{"formula": "trigonal PbMn₂O₆", "sg": "No. 162", "case": "(0001)-oriented surface", "xc": "r2SCAN+U", "γ_surf [J m⁻²]": 1.17}
{"formula": "Mg2HgTe2Se", "sg": "Cmc21", "case": "(100) surface", "xc": "r2SCAN+rVV10", "γ_surf [J m⁻²]": 0.39}
{"formula": "orthorhombic Ba₃FeSbO₇", "sg": "No. 63", "case": "(010)-oriented surface", "xc": "r2SCAN+U", "γ_surf [J m⁻²]": 0.45}
{"formula": "cubic DyThNi₄", "sg": "No. 216", "case": "(311)-oriented surface, spin-restricted", "xc": "r2SCAN", "γ_surf [J m⁻²]": 1.43}
{"formula": "MgSiAsP", "sg": "Cc", "case": "(110) surface", "xc": "r2SCAN", "γ_surf [J m⁻²]": 0.99}
{"formula": "rock-salt barium selenide", "case": "(100)-oriented surface", "xc": "r2SCAN", "γ_surf [J m⁻²]": 0.34}
{"formula": "orthorhombic FeCo₂B", "sg": "No. 62", "case": "(001)-oriented surface", "xc": "r2SCAN", "γ_surf [J m⁻²]": 2.66}
{"formula": "hexagonal Ti₂MnFe₃", "sg": "No. 194", "case": "(10-13)-oriented surface", "xc": "r2SCAN", "γ_surf [J m⁻²]": 2.39}
{"formula": "WAl4", "sg": "Cm", "case": "(021) surface", "xc": "r2SCAN", "γ_surf [J m⁻²]": 1.55}
{"formula": "orthorhombic NdNb₂O₆F", "sg": "No. 74", "case": "(110)-oriented surface", "xc": "r2SCAN", "remark": "may be polar", "γ_surf [J m⁻²]": 1.77}
{"formula": "monoclinic Ho₆NiSe₅", "sg": "No. 12", "case": "(131)-oriented surface, spin-restricted", "xc": "r2SCAN", "γ_surf [J m⁻²]": 0.77}
{"formula": "cubic Ag₃Mg₄F₁₂", "sg": "No. 204", "case": "(310)-oriented surface", "xc": "r2SCAN", "γ_surf [J m⁻²]": 0.66}
{"formula": "orthorhombic V₃N₂", "sg": "No. 31", "case": "(001)-oriented surface", "xc": "r2SCAN", "γ_surf [J m⁻²]": 2.53}
{"formula": "monoclinic tantalum trisulfide", "sg": "No. 12", "case": "(100)-oriented surface", "xc": "r2SCAN+rVV10", "γ_surf [J m⁻²]": 0.17}
{"formula": "orthorhombic Mn₂Fe₃Al", "sg": "No. 65", "case": "(131)-oriented surface", "xc": "r2SCAN", "γ_surf [J m⁻²]": 2.08}
{"formula": "monoclinic Cr₅Te₈", "case": "(31-2)-oriented surface", "xc": "r2SCAN", "γ_surf [J m⁻²]": 0.43}
{"formula": "α′-gallium sesquisulfide", "sg": "No. 9", "case": "(110)-oriented surface", "xc": "r2SCAN", "remark": "may be polar", "γ_surf [J m⁻²]": 0.52}
{"formula": "rhombohedral Fe₃CoGa", "sg": "No. 166", "case": "(01-12)-oriented surface", "xc": "r2SCAN", "γ_surf [J m⁻²]": 2.38}
{"formula": "orthorhombic MgSb₂Se₄", "sg": "No. 36", "case": "(001)-oriented surface", "xc": "r2SCAN+rVV10", "γ_surf [J m⁻²]": 0.18}
{"formula": "monoclinic ZnSnAsP", "sg": "No. 9", "case": "(110)-oriented surface", "xc": "r2SCAN+rVV10", "γ_surf [J m⁻²]": 0.87}
{"formula": "hexagonal Zr₅NiSb₃", "sg": "No. 193", "case": "(11-20)-oriented surface, spin-restricted", "xc": "r2SCAN", "γ_surf [J m⁻²]": 1.40}
{"formula": "orthorhombic Ta₆Mo₅Fe", "sg": "No. 71", "case": "(011)-oriented surface", "xc": "r2SCAN", "γ_surf [J m⁻²]": 3.17}
{"formula": "triclinic BiNiO(AsO₄)", "sg": "No. 2", "case": "(10-1)-oriented surface", "xc": "r2SCAN+U", "γ_surf [J m⁻²]": 0.70}
{"formula": "AcAgBi2", "sg": "P4/nmm", "case": "(100) surface", "xc": "r2SCAN+rVV10", "γ_surf [J m⁻²]": 0.90}
{"formula": "Fe3Co", "sg": "P4/mmm", "case": "(110) surface", "xc": "r2SCAN", "γ_surf [J m⁻²]": 2.68}
{"formula": "tetragonal Ru₅ZnSi₄", "sg": "No. 123", "case": "(110)-oriented surface", "xc": "r2SCAN", "γ_surf [J m⁻²]": 2.01}
{"formula": "monoclinic KTlSiSe₃", "sg": "No. 12", "case": "(20-1)-oriented surface", "xc": "r2SCAN", "γ_surf [J m⁻²]": 0.17}
{"formula": "monoclinic K₃SbO₄", "sg": "No. 13", "case": "(010)-oriented surface", "xc": "r2SCAN", "γ_surf [J m⁻²]": 0.36}
{"formula": "Cd2Ge2AsP3", "sg": "C2", "case": "(100) surface", "xc": "r2SCAN", "γ_surf [J m⁻²]": 0.76}
{"formula": "monoclinic magnesium tetraphosphide", "sg": "No. 14", "case": "(100)-oriented surface", "xc": "r2SCAN", "remark": "may be polar", "γ_surf [J m⁻²]": 1.36}
{"formula": "tetragonal Zr₃Ir", "sg": "No. 121", "case": "(101)-oriented surface", "xc": "r2SCAN", "γ_surf [J m⁻²]": 1.81}
{"formula": "tetragonal Ti₈AlC₄", "sg": "No. 87", "case": "(130)-oriented surface", "xc": "r2SCAN", "γ_surf [J m⁻²]": 2.28}